Computed values

Calculations on a neutral Ge-on-Bi antisite defect (site 2 of 2) in Bi4 Ge1 Te7 in P-3m1, No. 164 (relative to the pure elements, supercell of 36 atoms) with r²SCAN+rVV10 (remark: doubtful: it includes the strain energy of another functional's geometry) yield an E_f of 1.00 eV.
Calculations on a neutral N vacancy (next to 3 Hf and 3 Zr) in Hf3Zr2N5 in C2/m (30-atom cell, from the pure elements) with SevenNet-l3i5 (machine-learned potential) yield an E_f of 3.14 eV.
With MACE-MPA-0 (machine-learned potential), we obtain for a neutral Zn vacancy in Mg2ZnO3 in P-3m1 (48-atom cell, from the pure elements) an E_f of 2.57 eV.
Calculations on a neutral Pt vacancy in Cs2PtCl3F3 in Fmm2 (36-atom cell, from the pure elements) with PET-OMat-S (machine-learned potential) (remark: doubtful: the cell's symmetry or starting geometry may have kept it from a lower structure) yield an E_f of 4.65 eV.
With MACE-MPA-0 (machine-learned potential), we obtain for a neutral In vacancy defect (site 1 of 2) in ordered Sc0.25In0.5Ga0.25N in P3m1, No. 156 (relative to the pure elements, supercell of 32 atoms) an E_f of 4.35 eV.
Calculations on a neutral O vacancy defect in Ba2 La1 O6 Ta1 in R-3, No. 148 (relative to the pure elements, supercell of 40 atoms) with DFT-PBE (remark: doubtful: it includes the strain energy of another functional's geometry) yield an E_f of 6.33 eV.
Calculations on a neutral S interstitial in RuGeS in Pmn21 (24-atom cell, from the pure elements) with DFT-r2SCAN yield an E_f of 3.99 eV.
Calculations on a neutral Ti vacancy defect in ordered Zr0.5Ti0.5O2 in I-4m2, No. 119 (relative to the pure elements, supercell of 30 atoms) with DFT (LDA) (remark: doubtful: it includes the strain energy of another functional's geometry) yield an E_f of 16.00 eV.
Calculations on a neutral Sb vacancy defect in a sheet of Bi1 Sb1 Se3 (relative to the pure elements, supercell of 35 atoms) with DFT-PBEsol yield an E_f of 2.45 eV.
With DFT-PBEsol, we obtain for neutral O in an interstitial position in ordered Sn0.125Ge0.875 in P3m1, No. 156 (supercell of 32 atoms, under germanium-rich conditions) an E_f of -1.54 eV.
Calculations on a neutral N vacancy defect in C1 N2 Ti3 in P-3m1, No. 164 (relative to the pure elements, supercell of 24 atoms) with revPBE (remark: doubtful: it includes the strain energy of another functional's geometry) yield an E_f of 2.19 eV.
Calculations on a neutral Ga vacancy defect in a sheet of Ga1 Te1 (supercell of 36 atoms, under tellurium-rich conditions) with PET-MAD-S 1.6 (machine-learned potential) yield an E_f of 1.08 eV.
Calculations on neutral O in an interstitial position in Ge1 Se1 Sn2 Te2 in P3m1, No. 156 (relative to the pure elements, supercell of 24 atoms) with MACE-MPA-0 (machine-learned potential) yield an E_f of -1.42 eV.
Calculations on a neutral Sc vacancy defect in Au3 Sc1 in P6_3/mmc, No. 194 (supercell of 24 atoms, under scandium-rich conditions) with DFT-PBE yield an E_f of 2.90 eV.
With DFT-PBEsol, we obtain for a neutral Zn-on-Hg antisite in HgZnS2 in P3m1 (36-atom cell, from the pure elements) (remark: doubtful: it includes the strain energy of another functional's geometry) an E_f of -1.28 eV.
With DFT (LDA), we obtain for a neutral W vacancy (site 1 of 3) in W3MoS2Se6 in Pm (24-atom cell, from the pure elements) (remark: doubtful: it includes the strain energy of another functional's geometry) an E_f of 5.10 eV.
Calculations on a neutral In vacancy defect in Ag1 In1 Te2 in R3m, No. 160 (relative to the pure elements, supercell of 28 atoms) with DFT-PBE yield an E_f of 1.49 eV.
Calculations on a neutral Te vacancy in PtSeTe in P3m1 (27-atom cell, from the pure elements) with SevenNet-0 (machine-learned potential) (remark: doubtful: it includes the strain energy of another functional's geometry) yield an E_f of 0.32 eV.
Calculations on a neutral As-on-Sb antisite defect in ordered CuMnAs0.5Sb0.5 in P4mm, No. 99 (relative to the pure elements, supercell of 24 atoms) with DFT-PBEsol yield an E_f of -0.66 eV.
With DFT-r2SCAN, we obtain for a neutral Al vacancy (site 1 of 2) in InAlP2 in P3m1 (32-atom cell, from the pure elements) (remark: doubtful) an E_f of 5.08 eV.
Calculations on a neutral S-on-Te antisite defect in ordered ZnS0.5Te0.5 in R3m, No. 160 (relative to the pure elements, supercell of 28 atoms) with DFT-PBEsol yield an E_f of -0.98 eV.
With DFT (LDA), we obtain for a neutral Zn vacancy defect (site 1 of 2) in ordered Cd0.2Hg0.4Zn0.4Te in Cm, No. 8 (relative to the pure elements, supercell of 30 atoms) (remark: doubtful) an E_f of 1.78 eV.
Calculations on a neutral P interstitial in Al1 Ga2 P2 Sb1 in Imm2, No. 44 (-2.25% biaxial strain in the (001) plane ({001} in the parent tetragonal cell), 30-atom supercell, referenced to the pure elements) with DFT-PBEsol yield an E_f of 2.30 eV.
Calculations on a neutral Hg vacancy in CdHgSe2 in P3m1 (36-atom cell, from the pure elements) with PET-OMat-S (machine-learned potential) yield an E_f of 1.93 eV.